Calculated properties

Within HSE06, neutral Cs on the Rb site (site 2 of 2) in CsRb2YI6 (space group R3) (pure-element reservoirs, 30-atom supercell) (remark: doubtful: it includes the strain energy of another functional's geometry) is found to have a formation enthalpy of -0.13 eV.